Task: estimate the HSE06 hybrid DFT result for the (010) surface of PdSr2O4 (Pbam, orthorhombic) (film thickness 9.8 Å).
Answer: calculated band gap 2.31 eV

Q: What does DFT (PBEsol) give for YBaTe2H (P4/mmm, tetragonal)?
A: The calculated band gap is 0.73 eV.

Task: estimate the DFT-LDA result for the (11-20) surface of Ga3PdSr2 (P-6m2, hexagonal) (film thickness 8.7 Å).
Answer: calculated band gap 0.00 eV

Task: estimate the HSE12s result for the (10-10) surface of ZrV2 (P63/mmc) (13.4 Å film).
Answer: calculated band gap 0.00 eV
In experiments on bulk ZrV2 (Fd-3m), the band gap is 0 eV (a metal, no gap).

Q: What does r2SCAN+rVV10 give for Al4PAs2Sb (I-42m)?
A: The calculated band gap is 1.48 eV.

Task: estimate the HSE06 hybrid DFT result for SnPb4Se2Te3 (I4mm, tetragonal).
Answer: calculated band gap 0.46 eV

Task: estimate the HSE03 result for the (010) surface of NiPt2Ru3 (Cm, monoclinic) (film thickness 4.1 Å).
Answer: calculated band gap 0.00 eV

Task: estimate the HSE06 hybrid DFT result for a (10-11) film of RhPt (about 9 Å thick ({533} on the underlying cubic axes), with Ag for the outermost Pt).
Answer: calculated band gap 0.00 eV

Task: estimate the WC result for a slab cut parallel to the (001) plane of scandium arsenide (about 14 Å thick, with lutetium in place of the outermost scandium).
Answer: calculated band gap 0.00 eV

Q: What does BEEF-vdW give for the (11-20) surface of BaRhAg2In4 (R-3m) (11.5 Å film)?
A: The calculated band gap is 0.00 eV.

Q: What does HISS+SOC give for aluminum antimonide (P42/mnm, tetragonal)?
A: The calculated band gap is 1.32 eV.
Measurements on AlSb (sphalerite, F-43m) find a band gap of 1.6 eV (298 K).

Task: estimate the HSE03 result for the (100) surface of InPd2Th2 (P4/mbm, tetragonal) (film thickness 15.6 Å).
Answer: calculated band gap 0.00 eV

Task: estimate the DFT (PBEsol) result for the (100) surface of Ga5As2Sb3 (I-4m2) (6.3 Å film).
Answer: calculated band gap 0.00 eV

Task: estimate the MGGAC result for Pb3S2Se (P21/m, monoclinic).
Answer: calculated band gap 0.80 eV

Task: estimate the SOGGA result for Zr2Hf3C2N3 (I4mm, tetragonal).
Answer: calculated band gap 0.00 eV

Q: What does r2SCAN-L give for Sc2PN (P4/mmm, tetragonal)?
A: The calculated band gap is 0.00 eV.

Q: What does HSE06 hybrid DFT give for the (110) surface of YSc2In2N5 (I4/mmm) (9.3 Å film)?
A: The calculated band gap is 1.19 eV.

Q: What does HISS+SOC give for a nanosheet of SnZrS3Se (Pmn21, orthorhombic) (number of layers: 1)?
A: The calculated band gap is 1.16 eV.

Task: estimate the r2SCAN-L result for W2S3Te (Cm, monoclinic).
Answer: calculated band gap 0.92 eV

Task: estimate the DFT-LDA result for V3Nb3C4 (Amm2, orthorhombic).
Answer: calculated band gap 0.00 eV

Q: What does r2SCAN+SOC give for the (100) surface of Bi2CsF7 (Cmmm, orthorhombic) (film thickness 3.6 Å)?
A: The calculated band gap is 3.36 eV.

Task: estimate the HSEsol result for the (010) surface of Ag3BrI2 (Imm2, orthorhombic) (film thickness 6.7 Å).
Answer: calculated band gap 3.06 eV

Task: estimate the HSE06 hybrid DFT result for the (100) surface of AuNb8 (I4/mmm, tetragonal) (film thickness 14.5 Å).
Answer: calculated band gap 0.00 eV

Q: What does HSE06 hybrid DFT give for the (110) surface of AlNiLaMg (Cmc21, orthorhombic) (film thickness 4.0 Å)?
A: The calculated band gap is 0.00 eV.

Task: estimate the DFT (PBEsol) result for RbNa2Au3Bi2 (R-3m).
Answer: calculated band gap 0.00 eV

Q: What does N12-SX give for Ta4SeS11 (Pm, monoclinic)?
A: The calculated band gap is 0.44 eV.

Task: estimate the HSE06@PBE result for Sn4Pb2CaBaO12 (P4/mmm, tetragonal).
Answer: calculated band gap 3.11 eV

Task: estimate the HSEsol+SOC result for a slab cut parallel to the (001) plane of CuPd3Ba3 (approximately 15 Å thick, indexed in the unit cell of the ordered structure).
Answer: calculated band gap 0.00 eV

Q: What does r2SCAN meta-GGA give for the (10-10) surface of Sn2AuSb (R-3m, rhombohedral) (film thickness 7.3 Å)?
A: The calculated band gap is 0.00 eV.

Task: estimate the r2SCAN meta-GGA result for a slab cut parallel to the (100) plane of Ag4Mg2Sr (film thickness ~11 Å, plane indexed on the ordered lattice, Zn replacing the outermost Ag atoms).
Answer: calculated band gap 0.00 eV

Q: What does HSEsol give for the (001) surface of Gd2S3-type Y2O3 (Pnma) (19.2 Å film)?
A: The calculated band gap is 3.74 eV.
Experimentally, bulk Y2O3 (Ia-3) has a band gap of 5.6 eV (approximate value).

Q: What does HSE06 hybrid DFT give for the (110) surface of CoRuSc2 (P4/mmm, tetragonal) (film thickness 4.4 Å)?
A: The calculated band gap is 0.00 eV.